Compound & Symmetry & Functional & Result \\
\hline
CaCo$_2$Si$_4$O$_{12}$ & C2, no. 5 & r²SCAN+U & 3d orbital population per Co atom (occupied states) 6.7; VBM-referenced center of mass of the occupied Co 3d partial DOS -4.67 eV; 3p orbital population per Si atom (occupied states) 0.9; VBM-referenced center of mass of the occupied Si 3p partial DOS -4.75 eV; 2p orbital population per O atom (occupied states) 5.2; VBM-referenced center of mass of the occupied O 2p partial DOS -2.94 eV \\
C$_{18}$H$_{20}$N$_2$O$_4$S$_2$ & P-1, no. 2 & r²SCAN+rVV10 & 2p orbital population per C atom (occupied states) 2.9; VBM-referenced center of mass of the occupied C 2p partial DOS -4.54 eV; 1s orbital population per H atom (occupied states) 0.7; VBM-referenced center of mass of the occupied H 1s partial DOS -5.26 eV; 2p orbital population per O atom (occupied states) 4.8; VBM-referenced center of mass of the occupied O 2p partial DOS -2.91 eV \\
BaCaSnSb$_2$ & Cmc2$_1$, no. 36 & r²SCAN+rVV10 & 5p orbital population per Ba atom (occupied states) 6.0; VBM-referenced center of mass of the occupied Ba 5p partial DOS -13.63 eV; 5s orbital population per Sn atom (occupied states) 1.8; VBM-referenced center of mass of the occupied Sn 5s partial DOS -6.61 eV; 5p orbital population per Sn atom (occupied states) 2.5; 5s orbital population per Sb atom (occupied states) 1.7 \\
Nb$_2$PdPt$_9$ & P4/mmm, no. 123 & r2SCAN & 4d orbital population per Nb atom (occupied states) 4.0; centroid of the occupied Nb 4d PDOS (E$_F$ = 0) -3.98 eV; 4d orbital population per Pd atom (occupied states) 9.3; centroid of the occupied Pd 4d PDOS (E$_F$ = 0) -2.43 eV; 5d orbital population per Pt atom (occupied states) 8.9; centroid of the occupied Pt 5d PDOS (E$_F$ = 0) -3.78 eV \\
Cu2(NO3)4·5H2O & C2/c & r²SCAN+U+rVV10 & 2p orbital population per O atom (occupied states) 4.6; VBM-referenced center of mass of the occupied O 2p partial DOS -3.76 eV \\
InClF2 & P42/mnm & r2SCAN & 5s orbital population per In atom (occupied states) 0.6; VBM-referenced center of mass of the occupied In 5s partial DOS -5.28 eV; 5p orbital population per In atom (occupied states) 0.6; VBM-referenced center of mass of the occupied In 5p partial DOS -3.28 eV; 3p orbital population per Cl atom (occupied states) 5.3; VBM-referenced center of mass of the occupied Cl 3p partial DOS -1.30 eV \\
HfZrGa$_2$ & Amm2, no. 38 & r2SCAN & 4p orbital population per Ga atom (occupied states) 2.4; centroid of the occupied Ga 4p PDOS (E$_F$ = 0) -2.58 eV \\
MnAuGa & Immm, no. 71 & r2SCAN & 3d orbital population per Mn atom (occupied states) 5.5; centroid of the occupied Mn 3d PDOS (E$_F$ = 0) -3.48 eV; 5d orbital population per Au atom (occupied states) 9.6; centroid of the occupied Au 5d PDOS (E$_F$ = 0) -5.54 eV; 4s orbital population per Ga atom (occupied states) 1.3; centroid of the occupied Ga 4s PDOS (E$_F$ = 0) -7.19 eV \\
FeIr2Ge4 & C2/m & r2SCAN & 4p orbital population per Ge atom (occupied states) 2.6; centroid of the occupied Ge 4p PDOS (E$_F$ = 0) -3.63 eV \\
Ti$_5$In & P-62m, no. 189 & r2SCAN & 3d orbital population per Ti atom (occupied states) 2.9; centroid of the occupied Ti 3d PDOS (E$_F$ = 0) -1.25 eV; 5s orbital population per In atom (occupied states) 1.2; centroid of the occupied In 5s PDOS (E$_F$ = 0) -6.49 eV; 5p orbital population per In atom (occupied states) 2.8; centroid of the occupied In 5p PDOS (E$_F$ = 0) -2.69 eV \\
dititanium nitride (Ti$_2$N) & P-3m1, no. 164 & r2SCAN & 3d orbital population per Ti atom (occupied states) 2.7; centroid of the occupied Ti 3d PDOS (E$_F$ = 0) -1.97 eV; 2p orbital population per N atom (occupied states) 4.2; centroid of the occupied N 2p PDOS (E$_F$ = 0) -5.24 eV \\
CeIn$_3$Cl$_6$ & P2$_1$/c, no. 14 & r²SCAN+U & 3p orbital population per Cl atom (occupied states) 5.4; VBM-referenced center of mass of the occupied Cl 3p partial DOS -3.10 eV \\